Relaxed structures from a DFT study of interstitial Ge at the 30° Shockley partial in Si (Fd-3m)

They can include metastable forms and reference structures, such as a clean host or a free molecule. Learned potentials proposed many of the starting structures, and made any amorphous part.

The defect in the dipole's cell (GeSi576, charge +1, net moment 1 μB), relaxed in r2SCAN:
577
Lattice="20.5541 -18.8822 0.9265 19.5229 18.8822 -0.7957 0 0 15.3992" pbc="T T T"
Si 11.994 9.026 -0.318
Si 27.567 9.825 -0.268
Si 16.501 5.887 -0.152
Si 25.381 6.672 -0.179
Si 25.363 9.021 -0.186
Si 14.234 9.804 -0.201
Si 14.262 12.171 -0.178
Si 16.551 3.531 -0.086
Si 23.225 3.531 -0.074
Si 23.171 5.883 -0.127
Si 18.726 6.666 -0.124
Si 18.708 9.022 -0.139
Si 20.931 9.805 -0.135
Si 20.941 12.162 -0.105
Si 16.504 12.946 -0.114
Si 23.16 12.949 -0.132
Si 23.195 15.305 -0.066
Si 21.018 2.74 -0.049
Si 16.566 15.304 -0.036
Si 18.805 16.104 -0.016
Si 12.379 -0.411 0.14
Si 18.915 -0.398 0.08
Si 14.551 0.389 0.067
Si 21.119 0.387 0.059
Si 12.423 -2.778 0.265
Si 25.758 -2.746 0.252
Si 28.09 -6.66 0.403
Si 10.289 -6.035 0.434
Si 10.285 -3.726 0.435
Si 30.33 -3.449 0.448
Si 30.328 -5.842 0.507
Si 8.049 -6.725 0.554
Si 5.878 -2.773 0.67
Si 32.608 -2.752 0.839
Si 5.952 -0.392 0.848
Si 3.788 0.41 0.94
Si 39.55 -0.41 1.066
Si 37.358 0.402 1.123
Si 4.066 2.764 1.162
Si 6.335 3.53 1.243
Si 6.378 5.894 1.319
Si 32.86 -0.437 1.362
Si 33.126 3.61 1.43
Si 33.136 5.951 1.477
Si 8.627 6.646 1.518
Si 30.923 2.85 1.622
Si 28.695 6.723 1.609
Si 28.688 9.061 1.63
Si 10.877 9.836 1.58
Si 9.185 -0.624 1.716
Si 10.95 2.693 1.68
Si 13.137 5.878 1.68
Si 26.502 5.897 1.734
Si 15.359 9.026 1.737
Si 24.253 9.8 1.748
Si 13.174 3.515 1.761
Si 26.541 3.544 1.788
Si 19.842 5.88 1.809
Si 15.368 6.665 1.758
Si 22.059 6.664 1.798
Si 22.038 9.017 1.786
Si 17.591 9.806 1.784
Si 24.255 12.149 1.774
Si 17.611 12.165 1.814
Si 19.839 12.951 1.829
Si 28.842 -0.39 1.94
Si 24.476 0.392 1.94
Si 17.679 2.743 1.861
Si 24.345 2.745 1.851
Si 19.896 3.526 1.866
Si 19.891 15.308 1.902
Si 22.115 16.106 1.883
Si 15.596 -0.4 2.04
Si 22.271 -0.402 1.976
Si 11.246 0.367 2.036
Si 17.802 0.391 2.002
Si 17.973 -16.111 2.097
Si 20.198 -15.317 2.08
Si 20.178 -3.535 2.112
Si 15.726 -2.754 2.127
Si 22.396 -2.754 2.117
Si 20.243 -12.96 2.15
Si 15.825 -12.154 2.203
Si 22.473 -12.177 2.167
Si 15.823 -9.805 2.228
Si 22.489 -9.818 2.196
Si 18.04 -9.024 2.192
Si 24.722 -9.04 2.244
Si 18.017 -6.671 2.179
Si 24.71 -6.678 2.222
Si 13.572 -5.904 2.242
Si 20.234 -5.89 2.169
Si 13.528 -3.552 2.191
Si 26.903 -3.529 2.218
Si 11.388 -9.063 2.347
Si 26.942 -5.892 2.301
Si 9.17 -2.884 2.327
Si 29.13 -2.714 2.304
Si 30.904 0.59 2.343
Si 29.202 -9.853 2.402
Si 11.376 -6.725 2.37
Si 31.453 -6.664 2.466
Si 6.943 -5.955 2.498
Si 6.961 -3.617 2.545
Si 33.704 -5.919 2.668
Si 7.256 0.365 2.697
Si 33.758 -3.556 2.752
Si 36.02 -2.781 2.822
Si 2.717 -0.407 2.857
Si 0.527 0.401 2.911
Si 36.302 -0.427 3.045
Si 34.152 0.406 3.187
Si 7.478 2.706 3.151
Si 34.206 2.783 3.315
Si 32.029 6.716 3.422
Si 9.749 3.432 3.536
Si 29.789 3.699 3.529
Si 9.754 5.823 3.477
Si 29.792 6.014 3.531
Si 11.994 9.027 3.534
Si 11.989 6.646 3.578
Si 27.58 9.815 3.581
Si 14.318 2.735 3.728
Si 27.649 2.764 3.71
Si 16.495 5.882 3.7
Si 23.181 5.883 3.72
Si 18.721 6.664 3.727
Si 25.39 6.676 3.667
Si 18.708 9.021 3.711
Si 25.368 9.026 3.662
Si 14.233 9.807 3.652
Si 20.931 9.807 3.714
Si 14.258 12.175 3.68
Si 20.947 12.164 3.743
Si 16.499 12.949 3.742
Si 23.169 12.951 3.715
Si 27.7 0.398 3.835
Si 21.024 2.741 3.8
Si 16.544 3.525 3.766
Si 23.231 3.529 3.774
Si 16.556 15.309 3.822
Si 23.216 15.309 3.78
Si 18.794 16.104 3.842
Si 18.954 -0.397 3.917
Si 25.526 -0.402 3.91
Si 14.439 0.386 3.948
Si 21.158 0.389 3.896
Si 21.281 -16.114 3.997
Si 16.893 -15.306 4.045
Si 23.522 -15.321 4.022
Si 19.057 -2.75 4.026
Si 12.226 -0.429 4.046
Si 16.922 -12.951 4.111
Si 23.578 -12.962 4.095
Si 19.142 -12.168 4.084
Si 19.148 -9.812 4.113
Si 21.372 -9.032 4.118
Si 21.351 -6.676 4.103
Si 16.904 -5.891 4.104
Si 23.577 -5.898 4.131
Si 16.849 -3.539 4.052
Si 23.525 -3.543 4.065
Si 12.416 -2.774 4.122
Si 25.745 -2.749 4.105
Si 25.82 -12.188 4.161
Si 12.51 -9.833 4.242
Si 25.845 -9.82 4.183
Si 14.715 -9.027 4.163
Si 14.694 -6.678 4.155
Si 28.085 -9.042 4.299
Si 28.093 -6.662 4.252
Si 10.245 -5.913 4.291
Si 10.226 -3.553 4.299
Si 30.347 -3.457 4.292
Si 8.046 -6.722 4.405
Si 30.333 -5.846 4.352
Si 5.919 -2.792 4.513
Si 6.13 -0.43 4.636
Si 32.631 -2.742 4.664
Si 3.922 0.392 4.745
Si 30.936 0.615 4.793
Si 39.502 -0.41 4.958
Si 37.314 0.399 5.025
Si 4.085 2.756 5.003
Si 32.989 -0.413 5.055
Si 6.348 3.519 5.077
Si 6.386 5.887 5.16
Si 33.136 3.622 5.259
Si 33.143 5.959 5.325
Si 30.935 2.879 5.374
Si 8.632 6.644 5.363
Si 10.876 9.839 5.431
Si 10.923 2.679 5.545
Si 13.128 5.867 5.534
Si 28.695 6.722 5.493
Si 28.689 9.059 5.497
Si 13.159 3.499 5.616
Si 26.538 3.548 5.633
Si 26.499 5.901 5.588
Si 15.362 6.657 5.609
Si 22.061 6.664 5.644
Si 15.358 9.02 5.587
Si 22.038 9.016 5.634
Si 17.591 9.802 5.633
Si 24.253 9.798 5.597
Si 24.251 12.146 5.628
Si 28.974 -0.366 5.702
Si 17.684 2.744 5.708
Si 24.341 2.745 5.706
Si 19.899 3.527 5.713
Si 19.845 5.881 5.656
Si 17.614 12.162 5.661
Si 19.843 12.95 5.677
Si 19.898 15.308 5.746
Si 22.125 16.107 5.725
Si 15.632 -0.401 5.845
Si 17.828 0.392 5.823
Si 24.438 0.392 5.826
Si 20.188 -15.316 5.935
Si 22.244 -0.403 5.851
Si 17.961 -16.113 5.955
Si 20.239 -12.958 6.003
Si 22.469 -12.172 6.02
Si 15.83 -12.15 6.05
Si 22.488 -9.813 6.047
Si 18.041 -9.023 6.043
Si 18.015 -6.671 6.033
Si 20.232 -5.89 6.021
Si 13.534 -3.555 6.04
Si 20.175 -3.537 5.964
Si 15.732 -2.754 5.969
Si 22.391 -2.755 5.97
Si 11.089 0.348 5.986
Si 15.825 -9.802 6.079
Si 24.722 -9.034 6.095
Si 24.715 -6.671 6.071
Si 13.577 -5.907 6.084
Si 26.95 -5.882 6.147
Si 26.915 -3.515 6.064
Si 29.152 -2.697 6.138
Si 11.389 -9.066 6.171
Si 11.38 -6.73 6.17
Si 29.203 -9.855 6.251
Si 31.448 -6.661 6.319
Si 9.144 -2.874 6.305
Si 6.937 -5.959 6.354
Si 6.944 -3.622 6.425
Si 33.694 -5.905 6.522
Si 33.738 -3.537 6.606
Si 36 -2.77 6.679
Si 2.778 -0.406 6.659
Si 0.585 0.399 6.727
Si 7.09 0.394 6.65
Si 36.173 -0.407 6.933
Si 9.141 -0.621 6.96
Si 7.449 2.723 7.021
Si 33.975 0.42 7.051
Si 34.167 2.784 7.165
Si 9.746 5.829 7.331
Si 32.03 6.724 7.27
Si 9.733 3.441 7.392
Si 29.837 3.572 7.363
Si 29.827 5.925 7.379
Si 11.985 6.647 7.429
Si 11.994 9.027 7.382
Si 27.569 9.821 7.43
Si 16.501 5.886 7.548
Si 25.382 6.674 7.518
Si 25.363 9.022 7.511
Si 14.234 9.806 7.499
Si 14.261 12.174 7.522
Si 27.825 0.422 7.625
Si 14.331 2.735 7.574
Si 27.656 2.769 7.551
Si 16.551 3.53 7.614
Si 23.225 3.531 7.624
Si 23.173 5.883 7.571
Si 18.726 6.665 7.575
Si 18.709 9.022 7.561
Si 20.932 9.805 7.565
Si 20.942 12.162 7.594
Si 16.503 12.95 7.586
Si 23.16 12.949 7.567
Si 23.196 15.305 7.634
Si 25.619 -0.398 7.728
Si 21.018 2.74 7.651
Si 16.562 15.309 7.661
Si 18.803 16.105 7.685
Si 21.292 -16.115 7.84
Si 12.379 -0.411 7.839
Si 18.914 -0.398 7.78
Si 14.552 0.388 7.766
Si 21.118 0.387 7.758
Si 16.868 -15.313 7.898
Si 23.532 -15.323 7.862
Si 23.583 -12.963 7.939
Si 19.135 -12.171 7.936
Si 16.841 -3.536 7.904
Si 23.53 -3.537 7.912
Si 19.049 -2.751 7.878
Si 25.755 -2.747 7.95
Si 16.913 -12.955 7.962
Si 25.826 -12.194 8.005
Si 19.148 -9.814 7.964
Si 25.846 -9.825 8.03
Si 14.71 -9.029 8.014
Si 21.372 -9.031 7.968
Si 14.684 -6.68 8.007
Si 21.355 -6.674 7.952
Si 16.895 -5.89 7.956
Si 23.582 -5.894 7.98
Si 12.423 -2.779 7.965
Si 12.495 -9.813 8.093
Si 28.085 -9.043 8.148
Si 28.088 -6.662 8.102
Si 10.29 -6.036 8.133
Si 10.285 -3.727 8.135
Si 30.328 -3.449 8.145
Si 30.324 -5.841 8.204
Si 8.05 -6.728 8.253
Si 5.879 -2.773 8.37
Si 32.6 -2.729 8.529
Si 5.952 -0.392 8.549
Si 3.788 0.41 8.642
Si 39.55 -0.409 8.773
Si 37.359 0.4 8.826
Si 4.067 2.764 8.862
Si 6.335 3.53 8.942
Si 32.838 -0.39 8.974
Si 6.378 5.894 9.018
Si 33.121 3.617 9.125
Si 33.137 5.955 9.176
Si 8.627 6.646 9.218
Si 30.907 2.902 9.322
Si 28.699 6.721 9.307
Si 28.689 9.059 9.33
Si 10.877 9.837 9.279
Si 9.186 -0.625 9.415
Si 10.95 2.693 9.379
Si 13.137 5.878 9.38
Si 26.502 5.903 9.432
Si 15.359 9.027 9.436
Si 24.254 9.8 9.447
Si 24.347 2.746 9.549
Si 13.174 3.515 9.461
Si 26.542 3.552 9.478
Si 19.843 5.88 9.509
Si 15.368 6.665 9.458
Si 22.06 6.664 9.497
Si 22.039 9.016 9.486
Si 17.591 9.806 9.483
Si 24.256 12.148 9.473
Si 17.611 12.165 9.512
Si 19.839 12.951 9.529
Si 28.813 -0.384 9.624
Si 24.472 0.393 9.636
Si 17.68 2.743 9.561
Si 19.897 3.526 9.566
Si 19.891 15.308 9.601
Si 22.115 16.106 9.583
Si 15.597 -0.4 9.74
Si 22.268 -0.401 9.676
Si 11.246 0.367 9.736
Si 17.802 0.39 9.702
Si 17.968 -16.114 9.794
Si 20.194 -15.317 9.778
Si 20.242 -12.96 9.85
Si 20.178 -3.535 9.811
Si 15.726 -2.754 9.827
Si 22.395 -2.753 9.816
Si 30.882 0.625 9.821
Si 15.826 -12.152 9.902
Si 22.472 -12.177 9.867
Si 15.824 -9.804 9.928
Si 22.488 -9.818 9.896
Si 18.041 -9.023 9.891
Si 24.721 -9.04 9.943
Si 18.017 -6.671 9.878
Si 24.709 -6.678 9.921
Si 13.572 -5.904 9.941
Si 20.234 -5.889 9.869
Si 13.528 -3.551 9.891
Si 26.899 -3.528 9.917
Si 11.389 -9.063 10.047
Si 26.94 -5.892 9.999
Si 9.171 -2.884 10.026
Si 29.124 -2.707 9.998
Si 29.201 -9.853 10.102
Si 11.377 -6.725 10.07
Si 31.451 -6.663 10.164
Si 6.944 -5.956 10.196
Si 6.962 -3.618 10.244
Si 33.7 -5.91 10.365
Si 33.745 -3.544 10.44
Si 7.257 0.365 10.397
Si 36.012 -2.777 10.519
Si 2.719 -0.408 10.56
Si 0.529 0.4 10.613
Si 36.275 -0.42 10.743
Si 34.113 0.406 10.84
Si 7.479 2.706 10.85
Si 34.201 2.78 11.006
Si 32.03 6.717 11.122
Si 9.749 3.432 11.236
Si 29.785 3.712 11.225
Si 9.754 5.823 11.177
Si 29.792 6.024 11.242
Si 11.994 9.027 11.232
Si 11.989 6.646 11.277
Si 14.232 9.809 11.35
Si 27.58 9.816 11.28
Si 14.318 2.735 11.427
Si 27.644 2.779 11.404
Si 16.495 5.882 11.399
Si 23.181 5.883 11.42
Si 18.721 6.664 11.426
Si 25.39 6.677 11.366
Si 18.708 9.021 11.41
Si 25.368 9.026 11.361
Si 20.932 9.806 11.414
Si 14.256 12.178 11.375
Si 20.948 12.163 11.442
Si 16.498 12.947 11.439
Si 23.169 12.95 11.415
Si 27.685 0.418 11.519
Si 21.025 2.741 11.499
Si 16.544 3.524 11.466
Si 23.232 3.53 11.472
Si 16.554 15.306 11.513
Si 23.217 15.308 11.479
Si 18.792 16.104 11.539
Si 18.955 -0.396 11.618
Si 25.519 -0.4 11.609
Si 14.439 0.386 11.648
Si 21.159 0.389 11.597
Si 21.281 -16.114 11.694
Si 16.89 -15.308 11.741
Si 23.522 -15.321 11.72
Si 19.057 -2.75 11.726
Si 12.226 -0.429 11.746
Si 16.92 -12.953 11.809
Si 23.578 -12.962 11.794
Si 19.14 -12.169 11.784
Si 19.147 -9.813 11.813
Si 21.372 -9.032 11.817
Si 21.351 -6.675 11.802
Si 16.904 -5.891 11.804
Si 23.578 -5.897 11.831
Si 16.849 -3.539 11.751
Si 23.524 -3.541 11.764
Si 12.416 -2.774 11.822
Si 25.744 -2.746 11.804
Si 25.82 -12.188 11.86
Si 12.511 -9.832 11.943
Si 25.844 -9.821 11.882
Si 14.715 -9.027 11.863
Si 14.694 -6.678 11.855
Si 28.084 -9.043 11.999
Si 28.09 -6.663 11.951
Si 10.246 -5.913 11.991
Si 10.226 -3.553 11.999
Si 30.333 -3.461 11.989
Si 8.046 -6.721 12.105
Si 30.329 -5.85 12.051
Si 5.92 -2.793 12.212
Si 30.888 0.597 12.245
Si 6.133 -0.431 12.336
Si 32.614 -2.755 12.366
Si 3.925 0.392 12.445
Si 32.944 -0.423 12.732
Si 39.496 -0.41 12.658
Si 37.303 0.403 12.715
Si 4.086 2.756 12.702
Si 6.348 3.519 12.776
Si 6.386 5.887 12.859
Si 33.139 3.607 12.958
Si 33.138 5.949 13.025
Si 30.936 2.848 13.072
Si 8.632 6.644 13.063
Si 10.876 9.837 13.13
Si 10.923 2.68 13.244
Si 13.128 5.867 13.233
Si 28.691 6.73 13.196
Si 28.688 9.065 13.199
Si 13.159 3.5 13.315
Si 26.536 3.552 13.333
Si 26.497 5.904 13.29
Si 15.362 6.658 13.308
Si 22.061 6.664 13.344
Si 15.357 9.021 13.284
Si 22.038 9.016 13.334
Si 17.591 9.802 13.332
Si 24.253 9.798 13.297
Si 24.251 12.146 13.328
Si 28.987 -0.364 13.377
Si 17.684 2.744 13.407
Si 24.341 2.746 13.407
Si 19.9 3.527 13.413
Si 19.845 5.881 13.356
Si 17.614 12.161 13.359
Si 19.843 12.95 13.375
Si 19.898 15.307 13.443
Si 22.125 16.107 13.423
Si 15.632 -0.401 13.545
Si 17.828 0.392 13.523
Si 24.442 0.393 13.53
Si 20.191 -15.315 13.632
Si 22.246 -0.403 13.553
Si 17.963 -16.11 13.651
Si 20.24 -12.957 13.702
Si 15.827 -12.155 13.749
Si 22.47 -12.171 13.719
Si 22.49 -9.812 13.746
Si 18.04 -9.025 13.743
Si 18.014 -6.672 13.732
Si 20.232 -5.891 13.721
Si 13.534 -3.555 13.74
Si 20.175 -3.537 13.664
Si 15.732 -2.754 13.669
Si 22.391 -2.755 13.67
Si 11.089 0.348 13.686
Si 15.823 -9.805 13.778
Si 24.724 -9.032 13.795
Si 24.717 -6.668 13.771
Si 13.577 -5.907 13.784
Si 26.953 -5.877 13.847
Si 26.919 -3.507 13.763
Si 29.159 -2.693 13.841
Si 11.389 -9.066 13.871
Si 11.38 -6.729 13.87
Si 29.202 -9.855 13.95
Si 31.446 -6.662 14.018
Si 9.144 -2.874 14.005
Si 6.937 -5.958 14.053
Si 6.944 -3.622 14.124
Si 33.693 -5.911 14.222
Si 33.737 -3.543 14.304
Si 7.091 0.394 14.35
Si 36 -2.787 14.376
Si 2.778 -0.406 14.356
Si 0.585 0.4 14.422
Si 36.183 -0.43 14.624
Si 9.142 -0.621 14.66
Si 7.449 2.724 14.72
Si 33.98 0.448 14.776
Ge 31.322 0.657 14.871
Si 34.189 2.806 14.874
Si 9.746 5.829 15.031
Si 32.031 6.721 14.971
Si 9.733 3.441 15.092
Si 29.827 3.574 15.071
Si 29.824 5.933 15.08
Si 11.985 6.647 15.128
Si 27.841 0.421 15.33
Si 14.331 2.735 15.273
Si 27.649 2.769 15.253
Si 25.627 -0.398 15.43
Si 21.293 -16.114 15.538
Si 16.89 -15.299 15.597
Si 23.533 -15.323 15.561
Si 23.584 -12.963 15.638
Si 19.141 -12.166 15.636
Si 16.841 -3.536 15.603
Si 23.532 -3.535 15.612
Si 19.049 -2.751 15.578
Si 16.919 -12.945 15.662
Si 25.826 -12.193 15.704
Si 19.15 -9.81 15.663
Si 25.847 -9.824 15.729
Si 14.709 -9.03 15.713
Si 21.374 -9.029 15.668
Si 14.684 -6.681 15.707
Si 21.357 -6.672 15.651
Si 16.895 -5.89 15.656
Si 23.584 -5.893 15.68
Si 12.496 -9.815 15.793
Si 28.086 -9.042 15.847
